DFT results

r²SCAN gives a sheet of V3CrSe8 (R-3m) (2 layers) a density of states N(E) averaged over approximately EF ± 0.2 eV of 0.516 states/eV per atom, a spin polarization near the Fermi level of 80.97 % and a largest local magnetic moment (spin contribution) of 2.792 Bohr magnetons.
LDA gives an isolated sheet of tantalum nickel sulfide (TaNi2S3) (P21/m, #11) (2 layers) a density of states N(E) averaged over approximately EF ± 0.2 eV of 0.673 states/eV per atom.
v2-sregTM gives the Mg-In-Sn compound Mg4In4Sn (I4/mmm, #139) a density of states N(E) averaged over approximately EF ± 0.2 eV of 0.439 states/eV per atom.
PET-OMat-S (machine-learned potential) predicts that Fe3Pb2Ge (P-6m2) has a S-wave velocity of the polycrystalline material of 1.905 km/s and an elastic-constant Debye temperature TD of 240.5 K.
GGA-PBEsol predicts that the point defect Sn_P (site 2 of 6) in Mo3WP6As2 (Cm, #8) (1 in 18) has a substitutional energy of 2.29 eV.
vdW-DF-C09 predicts that the (100) facet of Ta-Mo compound TaMo10 (C2/m, #12) (16.8 Å film) (remark: doubtful: the cell may not be fully relaxed) has an E_vac − EF of 3.43 eV.
r²SCAN predicts that the point defect S_O (site 2 of 3) in lead titanium oxide (PbTiO3) (C2/c, #15) (1 in 24) has a calculated largest energy gap near the Fermi level of 3.099 eV and a calculated HOMO-LUMO energy gap ΔEHL of 3.099 eV.
r²SCAN+D3(BJ) predicts that the point defect Pb_Nb (site 1 of 2) in triclinic NbS3 (1 in 8) has a lattice parameter along the a axis of 5.011 angstrom, a cell length b of 7.024 angstrom, a lattice constant c of 9.096 angstrom, an average distance from the impurity site to the 8 nearest atoms of 2.849 angstrom and a change in average atomic volume of 4.153 %.
PBEsol+DMFT gives ScRhPtZn (F-43m) a highest long-lived on-site d-electron moment in the paramagnetic (PM) phase of 0.070 Bohr magnetons, a max. d-shell μ_inst of 1.122 Bohr magnetons and a mass enhancement m*/m of 1.057.
HSE06+D3(BJ) gives Sn2TaS3Se3 (P3m1, #156) an elastic stiffness constant C33 of 50.81 GPa, an elastic stiffness constant C44 of 16.74 GPa and a Voigt-Reuss-Hill Poisson ratio ν_VRH of 0.235.
evGW0@r²SCAN predicts that an isolated sheet of In2TeSe (P-3m1, #164) (2 layers) has a calculated VBM–CBM gap of 2.08 eV.
HSE predicts that Pd substituting for Mo in Mo2Ga2C (P63/mmc) (1 in 16) has a density of states N(E) averaged over approximately EF ± 0.4 eV of 0.264 states/eV per atom.
r²SCAN predicts that the Fe-Ga compound Fe13Ga9 (C2/m, #12) has a lattice parameter along the a axis of 9.973 angstrom, a cell length b of 8.133 angstrom and a lattice constant c of 8.603 angstrom.
B3LYP gives In4Cu4SeS7 (Imm2, #44) (remark: doubtful: it includes the strain energy of another functional's geometry) an E_mix (ref. CuInS2 and CuInSe2, both P-4m2) of 3.968 meV/atom.
PBEsol+D3 gives barium gold phosphide (Ba2AuP) (R3m, #160) a calculated largest energy gap near the Fermi level of 0.771 eV and a calculated HOMO-LUMO energy gap ΔEHL of 0.771 eV.
EAM (force field) gives the (100) facet of Ti-Ag compound TiAg4 (I4/m, #87) (16.1 Å film) a surface formation energy of 1.23 J/m2.
GGA-PBEsol gives indium telluride (In2Te) (P-3m1, #164) a volume per atom of 29.7 Å^3/atom.
SOGGA predicts that lanthanum cobalt boride (LaCo4B) (P6/mmm, #191) has a density of states N(E) averaged over approximately EF ± 0.4 eV of 1.167 states/eV per atom, a spin polarization near the Fermi level of -57.54 % and a largest local magnetic moment (spin contribution) of 1.646 Bohr magnetons.
GGA-PBEsol gives the point defect Hf_Pd^{×} in Hf-Fe-Pd compound HfFe4Pd (F-43m, #216) (24-atom cell, from the pure elements) an E_form of -1.03 eV.
MACE-MPA-0 (machine-learned potential) predicts that Pb3Sn2SeTe4 (Imm2) has a volume per atom of 33.4 Å^3/atom.
r²SCAN+SOC predicts that the point defect Sr_Y in Y-Ru-Al compound YRuAl11 (C2/m, #12) (1 in 4) (remark: doubtful: it includes the strain energy of another functional's geometry) has a substitutional energy of 0.70 eV.
GGA-PBEsol predicts that the point defect Cl_O (site 2 of 4) in scandium aluminum oxide (Sc3AlO6) (Cmc21, #36) (1 in 24) has a substitutional energy of 5.34 eV.
GGA-PBEsol predicts that the point defect v_Ba^{×} (site 1 of 2) in 4H-CrBaO3 (40-atom cell, from the pure elements) (remark: not the ground state) has an E_form of 6.28 eV.
HSE predicts that a (11-20)-oriented Nb4B2SnGe surface (P-6m2, #187) (6.5 Å film) has a density of states N(E) averaged over approximately EF ± 0.2 eV of 0.388 states/eV per atom.
TM gives the point defect Zn_Fe in sodium iron fluoride (Na3FeF6) (P21/c, #14) (1 in 4) a total magnetic moment per cell of 14 Bohr magnetons and a largest local magnetic moment (spin contribution) of 4.106 Bohr magnetons.
r²SCAN predicts that Ag substituting for Mg in MgCd3S2Se2 (R3m) (1 in 4) has a lattice parameter along the a axis of 4.209 angstrom, a lattice constant c of 41.32 angstrom, an average distance from the impurity site to the 4 nearest atoms of 2.589 angstrom and a change in average atomic volume of -0.016 %.
HSE gives the (10-10) surface of Hf3Ti2In3 (P63/mcm) (14.2 Å film) an E_vac − EF of 4.57 eV.
MACE-MPA-0 (machine-learned potential) predicts that Au substituting for Pd (next to 4 Hf and 8 Pd) in ScHfPd6 (P4/mmm) (1 in 24) has a substitutional energy of 0.44 eV.
r²SCAN gives a (11-20)-oriented AlIn4N2As3 surface (R3m, #160) (7.8 Å film) an ionization potential of 5.21 eV.
TASK predicts that the (110) facet of Ba-Ir-Pd-In compound Ba2IrPdIn4 (Amm2, #38) (9.8 Å film) has a calculated VBM–CBM gap of 0.00 eV.
v2-sregTM predicts that Pb2SeTe (I41/amd, #141) has an absorption edge at α = 10 μm⁻¹ of 1.521 eV, a power reflection coefficient at 589 nm of 61.55 %, a refractive index n (λ = 589 nm) of 6.664, an optical constant k at λ = 589 nm of 3.254, a refractive index n (λ = 193 nm) of 1.265 and an optical constant k at λ = 193 nm of 1.635.
r²SCAN+rVV10 predicts that the point defect Ca_Ti in 1T-TiS2 (P-3m1, #164) (1 in 9) has a lattice parameter along the a axis of 3.476 angstrom, a lattice constant c of 5.628 angstrom, an average distance from the impurity site to the 6 nearest atoms of 2.669 angstrom and a change in average atomic volume of 1.873 %.